Relaxed structures from a DFT study of SiH4 adsorbed on Si-terminated NbSi2(10-12) precovered with 7.8 CH3O per nm²

They can include metastable forms and reference structures, such as a clean host or a free molecule. Learned potentials proposed many of the starting structures, and made any amorphous part.

A slab (C12H40Nb27O12Si61), relaxed in rev-vdW-DF2 with the first 45 atoms held:
152
Lattice="14.3393 0 0 -4.658 10.7008 0 0 0 27.5" pbc="T T F"
Si 10.837 1.617 6
Si 6.56 2.243 6.037
Si -0.275 5.184 6
Si 9.787 5.81 6.037
Si 2.952 8.751 6
Si -1.325 9.377 6.037
Si 13.782 0.504 6.487
Si 2.67 4.071 6.487
Si 5.897 7.638 6.487
Nb 8.364 0.541 6.881
Si 4.105 1.081 6.863
Nb 11.592 4.108 6.881
Si 7.332 4.648 6.863
Nb 0.479 7.674 6.881
Si 10.559 8.215 6.863
Nb 0.284 2.986 7.313
Nb 3.511 6.553 7.313
Nb 6.738 10.12 7.313
Nb 1.702 0.082 7.744
Nb 4.929 3.648 7.744
Nb 8.156 7.215 7.744
Si 9.119 3.031 7.763
Si -1.993 6.598 7.763
Si 1.234 10.165 7.763
Si 12.238 1.901 8.138
Si 1.126 5.468 8.138
Si 4.353 9.035 8.138
Si 6.803 2.023 8.588
Si 2.526 2.649 8.626
Si 10.03 5.59 8.588
Si 5.753 6.216 8.626
Si -1.082 9.157 8.588
Si 8.981 9.783 8.626
Si 9.748 0.911 9.076
Si -1.364 4.478 9.076
Si 1.863 8.045 9.076
Nb 4.331 0.947 9.47
Si 0.071 1.487 9.451
Nb 7.558 4.514 9.47
Si 3.298 5.054 9.451
Nb 10.785 8.081 9.47
Si 6.525 8.621 9.451
Nb 10.589 3.393 9.901
Nb -0.523 6.96 9.901
Nb 2.704 10.526 9.901
Nb 12.012 0.51 10.309
Si 5.102 3.431 10.322
Nb 0.905 4.065 10.315
Si 8.324 6.996 10.325
Nb 4.129 7.626 10.287
Si -2.796 10.567 10.326
Si 8.228 2.292 10.711
Si 11.451 5.847 10.725
Si 0.336 9.423 10.69
Si 2.723 2.441 11.231
Si 5.949 5.997 11.218
Si 1.701 6.621 11.246
Si 9.205 9.604 11.201
Si 4.937 10.186 11.236
Si 12.813 3.051 11.277
Si 5.73 1.345 11.72
Si 8.934 4.899 11.749
Si -2.186 8.529 11.747
Nb 0.303 1.374 12
Nb 3.526 4.963 11.978
Nb 6.76 8.53 11.964
Si 10.402 1.874 12.142
Si -0.669 5.462 12.114
Si 2.53 8.999 12.085
Nb 3.371 0.233 12.397
Nb 6.613 3.767 12.402
Nb 9.781 7.387 12.478
Nb 7.966 0.812 12.848
Si 12.085 0.321 12.937
Nb 11.182 4.448 12.919
Si 4.195 7.443 12.91
Nb 0.085 7.969 12.865
Si 0.978 3.902 12.956
Si 4.238 2.809 13.13
Si 7.42 6.381 13.139
Si -3.67 9.946 13.399
Si 0.997 10.28 13.45
Si -2.224 6.769 13.453
Si 8.887 3.112 13.684
H 9.487 8.686 13.787
Si 13.39 1.966 14.12
Si 2.312 5.542 14.112
Si 5.595 8.959 14.123
O 6.791 5.187 14.207
O 3.648 1.639 14.27
O 1.407 6.98 14.544
O 4.621 10.344 14.519
O 12.441 3.384 14.564
O -1.286 7.573 14.64
O 6.579 0.373 14.673
H 10.359 4.759 14.655
Si 9.849 6.274 14.786
O -3.218 9.867 15.03
H -0.719 5.005 15.148
H 2.83 8.424 15.074
H 10.348 1.277 15.236
H 1.891 2.219 15.236
O 8.57 3.14 15.356
H 5.097 5.292 15.401
C 2.902 1.856 15.477
C 6.186 5.188 15.505
C 1.982 7.883 15.52
C 9.724 0.456 15.619
C -1.374 4.246 15.603
O 2.809 5.052 15.646
O 6.063 8.412 15.641
O -0.52 1.478 15.665
H 5.94 2.07 15.7
H 8.682 5.92 15.664
H 1.213 8.605 15.814
C 6.126 1 15.876
H 10.773 6.687 15.892
H 9.273 9.332 15.869
H 2.81 0.89 15.989
H 6.432 4.227 15.979
C -1.159 7.713 16.049
H 8.841 0.86 16.121
H 3.435 2.592 16.096
H 12.121 4.735 16.105
H 6.603 6.01 16.099
H 5.202 0.514 16.223
C -4.021 9.55 16.153
H 10.399 3.424 16.339
H -0.791 3.661 16.325
H -1.034 8.783 16.279
H 5.668 10.567 16.322
H -0.289 7.142 16.402
H 2.328 7.326 16.402
C 9.313 3.399 16.527
H -2.057 7.334 16.55
H 6.904 0.89 16.647
H 4.686 7.194 16.628
H 12.523 0.244 16.725
C 12.919 1.273 16.746
H 12.068 1.973 16.723
C 5.201 8.161 16.747
H -3.621 8.666 16.672
H 1.55 3.831 16.77
C 1.966 4.853 16.771
H 1.121 5.561 16.796
H 4.433 8.944 16.87
H -4.015 10.4 16.851
H 9.015 4.364 16.968
H 9.109 2.603 17.266
H 13.468 1.42 17.691
H 2.567 4.989 17.686
H 5.817 8.129 17.66

A slab (C12H40Nb27O12Si61), relaxed in rev-vdW-DF2 with the first 45 atoms held:
152
Lattice="14.3393 0 0 -4.658 10.7008 0 0 0 27.5" pbc="T T F"
Si 10.837 1.617 6
Si 6.56 2.243 6.037
Si -0.275 5.184 6
Si 9.787 5.81 6.037
Si 2.952 8.751 6
Si -1.325 9.377 6.037
Si 13.782 0.504 6.487
Si 2.67 4.071 6.487
Si 5.897 7.638 6.487
Nb 8.364 0.541 6.881
Si 4.105 1.081 6.863
Nb 11.592 4.108 6.881
Si 7.332 4.648 6.863
Nb 0.479 7.674 6.881
Si 10.559 8.215 6.863
Nb 0.284 2.986 7.313
Nb 3.511 6.553 7.313
Nb 6.738 10.12 7.313
Nb 1.702 0.082 7.744
Nb 4.929 3.648 7.744
Nb 8.156 7.215 7.744
Si 9.119 3.031 7.763
Si -1.993 6.598 7.763
Si 1.234 10.165 7.763
Si 12.238 1.901 8.138
Si 1.126 5.468 8.138
Si 4.353 9.035 8.138
Si 6.803 2.023 8.588
Si 2.526 2.649 8.626
Si 10.03 5.59 8.588
Si 5.753 6.216 8.626
Si -1.082 9.157 8.588
Si 8.981 9.783 8.626
Si 9.748 0.911 9.076
Si -1.364 4.478 9.076
Si 1.863 8.045 9.076
Nb 4.331 0.947 9.47
Si 0.071 1.487 9.451
Nb 7.558 4.514 9.47
Si 3.298 5.054 9.451
Nb 10.785 8.081 9.47
Si 6.525 8.621 9.451
Nb 10.589 3.393 9.901
Nb -0.523 6.96 9.901
Nb 2.704 10.526 9.901
Nb 12.02 0.501 10.309
Si 5.097 3.434 10.323
Nb 0.907 4.069 10.309
Si 8.325 7.001 10.323
Nb 4.134 7.635 10.309
Si -2.787 10.568 10.323
Si 8.224 2.286 10.696
Si 11.451 5.853 10.695
Si 0.339 9.421 10.696
Si 2.726 2.448 11.237
Si 12.816 3.058 11.246
Si 5.954 6.016 11.239
Si 1.702 6.627 11.247
Si 9.181 9.583 11.241
Si 4.931 10.192 11.246
Si 5.727 1.355 11.724
Si 8.954 4.921 11.723
Si -2.158 8.489 11.722
Nb 0.303 1.406 11.99
Nb 3.528 4.975 11.989
Nb 6.757 8.54 11.989
Si 10.418 1.874 12.094
Si -0.693 5.442 12.094
Si 2.531 9.011 12.096
Nb 3.366 0.224 12.414
Nb 6.593 3.791 12.413
Nb 9.821 7.357 12.412
Si 12.081 0.338 12.948
Nb 7.963 0.826 12.872
Si 0.97 3.906 12.949
Nb 11.19 4.392 12.872
Si 4.195 7.474 12.948
Nb 0.077 7.963 12.873
Si 4.227 2.816 13.137
Si 7.46 6.381 13.139
Si -3.651 9.947 13.142
Si 8.87 3.142 13.442
Si -2.243 6.707 13.438
Si 0.985 10.283 13.447
Si 13.42 1.946 14.123
Si 2.308 5.518 14.123
Si 5.538 9.079 14.123
O 3.648 1.634 14.282
O 6.891 5.199 14.289
O 10.125 8.762 14.292
O 12.474 3.362 14.531
O 1.357 6.933 14.529
O 4.592 10.495 14.53
O 6.56 0.363 14.691
O 9.777 3.919 14.686
O -1.341 7.49 14.678
H 10.438 1.39 15.169
H 1.862 2.233 15.183
H -0.678 4.961 15.165
H 5.098 5.802 15.176
H 2.551 8.526 15.169
H 8.333 9.365 15.179
C 2.845 1.822 15.452
C 6.082 5.397 15.453
C 9.315 8.954 15.455
C 9.701 0.68 15.576
C -1.412 4.249 15.575
C 1.802 7.826 15.57
O -0.462 1.452 15.67
H 5.93 2.098 15.656
O 2.766 5.032 15.673
O 5.994 8.584 15.67
H 9.187 5.569 15.808
H 2.697 0.836 15.921
C 6.111 1.031 15.868
H 5.934 4.417 15.932
C 9.341 4.483 15.919
C -1.755 7.989 15.945
H 9.161 7.97 15.925
H 0.929 8.393 15.924
H -1.841 9.089 15.907
H 8.831 1.233 15.954
H 12.057 4.799 15.956
H 3.363 2.503 16.145
H 6.595 6.086 16.142
H 5.18 0.57 16.233
H 8.396 4.015 16.237
H -2.731 7.561 16.223
H 9.829 9.635 16.151
H 10.166 0.112 16.393
H -0.941 3.682 16.39
H 2.247 7.264 16.402
H 6.885 0.934 16.645
H 12.56 0.222 16.718
H 10.108 4.295 16.687
H 1.013 5.523 16.734
H 4.669 7.36 16.716
H -1.01 7.703 16.704
H 4.254 9.093 16.743
C 12.985 1.239 16.757
H 12.146 1.956 16.76
H 1.486 3.804 16.766
C 1.876 4.836 16.764
C 5.094 8.378 16.751
H 13.55 1.352 17.697
H 2.43 5.008 17.702
H 5.65 8.498 17.696
H 2.374 9.439 18.394
H -0.04 9.744 18.378
H 0.911 7.612 19.062
Si 1.099 9.09 19.083
H 1.149 9.566 20.493

A slab (C12H40Nb27O12Si61), relaxed in rev-vdW-DF2 with the first 45 atoms held:
152
Lattice="14.3393 0 0 -4.658 10.7008 0 0 0 27.5" pbc="T T F"
Si 10.837 1.617 6
Si 6.56 2.243 6.037
Si -0.275 5.184 6
Si 9.787 5.81 6.037
Si 2.952 8.751 6
Si -1.325 9.377 6.037
Si 13.782 0.504 6.487
Si 2.67 4.071 6.487
Si 5.897 7.638 6.487
Nb 8.364 0.541 6.881
Si 4.105 1.081 6.863
Nb 11.592 4.108 6.881
Si 7.332 4.648 6.863
Nb 0.479 7.674 6.881
Si 10.559 8.215 6.863
Nb 0.284 2.986 7.313
Nb 3.511 6.553 7.313
Nb 6.738 10.12 7.313
Nb 1.702 0.082 7.744
Nb 4.929 3.648 7.744
Nb 8.156 7.215 7.744
Si 9.119 3.031 7.763
Si -1.993 6.598 7.763
Si 1.234 10.165 7.763
Si 12.238 1.901 8.138
Si 1.126 5.468 8.138
Si 4.353 9.035 8.138
Si 6.803 2.023 8.588
Si 2.526 2.649 8.626
Si 10.03 5.59 8.588
Si 5.753 6.216 8.626
Si -1.082 9.157 8.588
Si 8.981 9.783 8.626
Si 9.748 0.911 9.076
Si -1.364 4.478 9.076
Si 1.863 8.045 9.076
Nb 4.331 0.947 9.47
Si 0.071 1.487 9.451
Nb 7.558 4.514 9.47
Si 3.298 5.054 9.451
Nb 10.785 8.081 9.47
Si 6.525 8.621 9.451
Nb 10.589 3.393 9.901
Nb -0.523 6.96 9.901
Nb 2.704 10.526 9.901
Nb 12.019 0.501 10.309
Si 5.097 3.434 10.323
Nb 0.907 4.068 10.309
Si 8.324 7.001 10.323
Nb 4.134 7.635 10.309
Si -2.787 10.568 10.323
Si 8.224 2.286 10.696
Si 11.451 5.853 10.695
Si 0.339 9.42 10.696
Si 2.727 2.449 11.239
Si 12.815 3.058 11.246
Si 5.954 6.015 11.238
Si 1.703 6.626 11.247
Si 9.181 9.582 11.239
Si 4.93 10.192 11.247
Si 5.728 1.355 11.724
Si 8.954 4.921 11.724
Si -2.157 8.488 11.723
Nb 0.302 1.407 11.989
Nb 3.529 4.974 11.99
Nb 6.756 8.54 11.99
Si 10.417 1.875 12.095
Si -0.694 5.442 12.094
Si 2.533 9.009 12.095
Nb 3.367 0.223 12.413
Nb 6.593 3.79 12.414
Nb 9.821 7.357 12.412
Si 12.081 0.34 12.947
Nb 7.964 0.827 12.874
Si 0.969 3.905 12.948
Nb 11.19 4.393 12.873
Si 4.195 7.474 12.949
Nb 0.077 7.961 12.873
Si 4.231 2.814 13.139
Si 7.458 6.381 13.139
Si -3.651 9.949 13.137
Si 8.87 3.144 13.444
Si -2.243 6.709 13.441
Si 0.985 10.278 13.443
Si 13.422 1.946 14.124
Si 2.306 5.514 14.124
Si 5.538 9.08 14.127
O 3.662 1.629 14.287
O 6.883 5.197 14.284
O 10.118 8.764 14.284
O 12.474 3.361 14.531
O 1.358 6.928 14.532
O 4.591 10.495 14.533
O 6.552 0.353 14.688
O 9.781 3.92 14.689
O -1.339 7.489 14.686
H 10.446 1.385 15.171
H 1.87 2.223 15.179
H -0.677 4.956 15.171
H 5.084 5.786 15.166
H 2.545 8.524 15.172
H 8.331 9.404 15.157
C 6.07 5.389 15.446
C 9.295 8.955 15.436
C 2.854 1.817 15.453
C 9.7 0.684 15.577
C -1.416 4.248 15.577
C 1.806 7.816 15.578
O -0.46 1.45 15.67
O 2.763 5.02 15.671
O 5.994 8.587 15.676
H 5.952 2.014 15.788
H 9.181 5.603 15.754
H -1.921 9.126 15.829
H 2.708 0.832 15.924
C 6.116 0.93 15.915
H 8.832 1.247 15.943
H 5.928 4.406 15.924
C 9.338 4.522 15.902
C -1.779 8.037 15.925
H 9.101 7.962 15.873
H 12.053 4.803 15.95
H 0.935 8.37 15.951
H 3.367 2.501 16.146
H 6.577 6.08 16.136
H 5.176 0.459 16.243
H 8.393 4.062 16.233
H -2.731 7.574 16.228
H 9.819 9.599 16.159
H 10.153 0.118 16.402
H -0.956 3.681 16.397
H 2.267 7.249 16.398
H 12.557 0.219 16.712
H 6.888 0.76 16.682
H 1.448 3.786 16.717
H 10.104 4.364 16.679
H 4.698 7.356 16.748
H -1.02 7.828 16.696
H 4.238 9.079 16.731
C 12.987 1.234 16.756
H 12.151 1.954 16.766
C 1.87 4.805 16.756
H 1.028 5.519 16.758
C 5.096 8.385 16.759
H 13.553 1.337 17.697
H 2.432 4.92 17.697
H 5.645 8.543 17.702
H 7.965 6.498 18.129
H 10.209 7.356 18.513
H 8.297 8.863 18.604
Si 8.775 7.483 18.9
H 8.633 7.208 20.357

A slab (C12H40Nb27O12Si61), relaxed in rev-vdW-DF2 with the first 45 atoms held:
152
Lattice="14.3393 0 0 -4.658 10.7008 0 0 0 27.5" pbc="T T F"
Si 10.837 1.617 6
Si 6.56 2.243 6.037
Si -0.275 5.184 6
Si 9.787 5.81 6.037
Si 2.952 8.751 6
Si -1.325 9.377 6.037
Si 13.782 0.504 6.487
Si 2.67 4.071 6.487
Si 5.897 7.638 6.487
Nb 8.364 0.541 6.881
Si 4.105 1.081 6.863
Nb 11.592 4.108 6.881
Si 7.332 4.648 6.863
Nb 0.479 7.674 6.881
Si 10.559 8.215 6.863
Nb 0.284 2.986 7.313
Nb 3.511 6.553 7.313
Nb 6.738 10.12 7.313
Nb 1.702 0.082 7.744
Nb 4.929 3.648 7.744
Nb 8.156 7.215 7.744
Si 9.119 3.031 7.763
Si -1.993 6.598 7.763
Si 1.234 10.165 7.763
Si 12.238 1.901 8.138
Si 1.126 5.468 8.138
Si 4.353 9.035 8.138
Si 6.803 2.023 8.588
Si 2.526 2.649 8.626
Si 10.03 5.59 8.588
Si 5.753 6.216 8.626
Si -1.082 9.157 8.588
Si 8.981 9.783 8.626
Si 9.748 0.911 9.076
Si -1.364 4.478 9.076
Si 1.863 8.045 9.076
Nb 4.331 0.947 9.47
Si 0.071 1.487 9.451
Nb 7.558 4.514 9.47
Si 3.298 5.054 9.451
Nb 10.785 8.081 9.47
Si 6.525 8.621 9.451
Nb 10.589 3.393 9.901
Nb -0.523 6.96 9.901
Nb 2.704 10.526 9.901
Nb 12.019 0.501 10.309
Si 5.098 3.434 10.323
Nb 0.907 4.068 10.309
Si 8.325 7.001 10.323
Nb 4.134 7.635 10.309
Si -2.788 10.568 10.323
Si 8.224 2.286 10.696
Si 11.451 5.853 10.696
Si 0.339 9.42 10.696
Si 2.726 2.448 11.238
Si 12.815 3.059 11.247
Si 5.954 6.015 11.239
Si 1.703 6.625 11.246
Si 9.181 9.582 11.238
Si 4.93 10.193 11.247
Si 5.728 1.354 11.723
Si 8.955 4.922 11.723
Si -2.158 8.488 11.724
Nb 0.302 1.407 11.99
Nb 3.529 4.974 11.989
Nb 6.756 8.541 11.99
Si 10.418 1.875 12.095
Si -0.695 5.442 12.095
Si 2.533 9.009 12.094
Nb 3.367 0.223 12.412
Nb 6.594 3.79 12.413
Nb 9.821 7.357 12.414
Si 12.081 0.34 12.949
Nb 7.963 0.827 12.873
Si 0.968 3.907 12.947
Nb 11.191 4.394 12.874
Si 4.196 7.472 12.947
Nb 0.078 7.96 12.873
Si 4.234 2.815 13.136
Si 7.459 6.381 13.14
Si -3.655 9.948 13.139
Si 8.87 3.143 13.442
Si -2.242 6.711 13.445
Si 0.985 10.276 13.442
Si 13.423 1.946 14.127
Si 2.309 5.513 14.124
Si 5.533 9.08 14.123
O 3.663 1.63 14.283
O 6.89 5.196 14.288
O 10.11 8.764 14.284
O 12.475 3.362 14.533
O 1.363 6.929 14.531
O 4.585 10.495 14.531
O 6.547 0.355 14.687
O 9.778 3.921 14.687
O -1.33 7.487 14.69
H 10.429 1.392 15.169
H 1.875 2.266 15.157
H -0.666 4.951 15.173
H 5.099 5.797 15.178
H 2.554 8.523 15.17
H 8.311 9.352 15.167
C 2.84 1.82 15.436
C 9.297 8.954 15.447
C 6.08 5.386 15.453
C 9.692 0.683 15.576
C -1.415 4.252 15.577
C 1.814 7.817 15.576
O -0.461 1.454 15.676
O 2.768 5.018 15.67
O 5.99 8.587 15.671
H -1.934 9.173 15.748
H 5.953 2.001 15.812
H 9.19 5.574 15.803
H 2.65 0.828 15.875
C 6.105 0.914 15.921
H 5.928 4.401 15.921
C 9.343 4.488 15.919
H 12.056 4.817 15.94
H 9.156 7.972 15.924
C -1.772 8.093 15.901
H 8.821 1.236 15.951
H 0.944 8.372 15.95
H 6.595 6.067 16.148
H 9.803 9.646 16.137
H 5.158 0.447 16.231
H 3.363 2.467 16.158
H 8.398 4.022 16.238
H -2.714 7.632 16.236
H 10.156 0.116 16.395
H -0.966 3.686 16.404
H 2.275 7.249 16.396
H 12.58 0.221 16.745
H 6.868 0.722 16.692
H 12.121 1.944 16.731
H 1.438 3.788 16.705
H 10.111 4.302 16.686
H 4.678 7.356 16.724
H -1.004 7.941 16.676
C 12.978 1.25 16.759
C 1.875 4.8 16.756
H 1.044 5.526 16.771
C 5.099 8.375 16.758
H 4.257 9.088 16.759
H 13.527 1.407 17.703
H 2.443 4.893 17.697
H 5.663 8.495 17.698
H -3.125 10.058 18.124
H 3.749 0.269 18.545
H 1.805 1.736 18.571
Si 2.304 0.371 18.898
H 2.134 0.114 20.356
